Simulation summary

According to r2SCAN meta-GGA, YPt2Si (Pnma) (remark: metallic, and in good metals electrons carry most of the heat) has a bulk over shear modulus of 2.87, a longitudinal sound speed of 4.36 km/s, a transverse sound speed of 2.13 km/s, a mean sound speed of 2.39 km/s, a Debye temperature of 274 K and a minimum lattice thermal conductivity of 0.71 W/(m K).

According to r2SCAN+rVV10, C11H17NO (C2) has a bulk over shear modulus of 2.05, a longitudinal sound speed of 3.70 km/s, a transverse sound speed of 2.01 km/s, a mean sound speed of 2.24 km/s, a Debye temperature of 331 K and a minimum lattice thermal conductivity of 1.1 W/(m K).

At the r2SCAN meta-GGA level, YPdSn2 (P4/nmm) (remark: metallic, and in good metals electrons carry most of the heat) shows a bulk over shear modulus of 3.04, a longitudinal sound speed of 4.04 km/s, a transverse sound speed of 1.93 km/s, a mean sound speed of 2.17 km/s, a Debye temperature of 226 K and a minimum lattice thermal conductivity of 0.54 W/(m K).

According to r2SCAN+rVV10, La6SbAs3Se2 (C2/m) (remark: metallic, and in good metals electrons carry most of the heat) has a bulk over shear modulus of 1.72, a longitudinal sound speed of 4.48 km/s, a transverse sound speed of 2.57 km/s, a mean sound speed of 2.85 km/s, a Debye temperature of 273 K and a minimum lattice thermal conductivity of 0.56 W/(m K).